First-principles data

Mg2PbSnSe4 in Pmm2, neutral tin antisite on the magnesium site (site 1 of 2), 32-atom cell, from the pure elements by HSE06 hybrid DFT -> energy of formation 2.00 eV
Re6Fe6Al3Ga in Fmm2 by optPBE-vdW (remark: doubtful: it includes the strain energy of another functional's geometry) -> E_form 0.02 eV/atom
Sc2Rh5B2Si in P4/mbm, carbon atom occupying a boron lattice site, 1 in 8 by PET-MAD-S 1.6 (machine-learned potential) -> ΔE_sub 2.09 eV
VBr2I in Cmcm, neutral vanadium vacancy, 32-atom cell, from the pure elements by rVV10 -> energy of formation 2.50 eV
Fe2Co4CGe2 in I4/mmm by r2SCAN meta-GGA -> calculated energy band gap 0.00 eV
VMo2NbS8 in Cm, neutral Mo vacancy (site 2 of 2), 24-atom cell, from the pure elements by DFT (PBEsol) (remark: doubtful: it includes the strain energy of another functional's geometry) -> energy of formation 5.20 eV
Y3AlN in Pm-3m, silicon atom occupying an aluminum lattice site, 1 in 8 by HISS -> mean density of states in a window of roughly ±0.4 eV centred on E_F 0.366 states/eV per atom
HfAuZn4 in P6/mmm, (11-20) slab, 6.4 Å film by PET-MAD-S 1.6 (machine-learned potential) -> surface energy σ 1.41 J/m^2
CdZn6Te7 in R3m, neutral zinc vacancy (site 1 of 6), 42-atom cell by HSE06 hybrid DFT (remark: doubtful: the run may have ended in a false, metastable or unconverged electronic or spin state) -> calculated largest eigenvalue gap in the neighborhood of the Fermi level 1.584 eV, calculated energy gap between occupied and unoccupied states 0.000 eV
CrSnO4 in I-4m2, (1 0 0) slab, 5.7 Å film by r²SCAN+rVV10 -> largest local magnetic moment (spin contribution) 2.013 μ_B
Li2HOCl in P4mm by SevenNet-l3i5+D3(BJ) (machine-learned potential) -> E_form -1.75 eV/atom
Zr4ZnGaC2 in P-6m2 by EV93 -> mean density of states in a window of roughly ±0.2 eV centred on E_F 0.619 states/eV per atom
CoPt2 in I4/mmm, (110) surface, 7.6 Å film by MEAM (force field) -> surface energy σ 2.30 J/m^2
Zr2PtGa2 in P4/mbm, (1 0 0) slab, 9.7 Å film by r2SCAN meta-GGA -> mean density of states in a window of roughly ±0.2 eV centred on E_F 0.643 states/eV per atom
Tl3OAt in P63/mmc by DFT (PBEsol) -> lowest ω_opt(Γ) (< 0 if imaginary) 22.36 cm⁻¹
Ra2TeH2 in I4/mmm by HSE06 hybrid DFT -> calculated energy band gap 2.55 eV
ordered MgIn0.5Ga0.5 in P4/mmm, neutral indium antisite on the magnesium site, 32-atom cell, from the pure elements by GAM -> energy of formation 0.22 eV
Nb2CuAl3 in P63/mmc, (10-10) slab, 8.8 Å film by r2SCAN meta-GGA -> work function 4.22 eV
CaS2O6 in R3, ultrathin sheet, 2 layers by rVV10 (remark: doubtful) -> CBM depth below vacuum 3.11 eV
Mg2CdHgTe4 in Amm2, neutral interstitial lithium, 32-atom cell, from the pure elements by HSE06 hybrid DFT (remark: doubtful: it includes the strain energy of another functional's geometry) -> energy of formation -0.01 eV
Co3Si in P63/mmc, silver atom occupying a silicon lattice site, 1 in 6 by PBEsol+DMFT -> largest long-lived d-shell local moment in the paramagnetic state 0.526 μ_B, instantaneous d-shell moment (maximum over sites) 1.513 μ_B
Cu2GeSeS2 in Cc by DFT-LDA (remark: doubtful: the gap is so narrow that the bands may be crossed or inverted) -> calculated energy band gap 0.04 eV
RbMgAuTe2 in Cmme by BLYP+D3(BJ) (remark: doubtful: it includes the strain energy of another functional's geometry) -> E_form -0.74 eV/atom
Hf3Co2Si2Ge in Cmc21 by HSE06 hybrid DFT -> calculated energy band gap 0.00 eV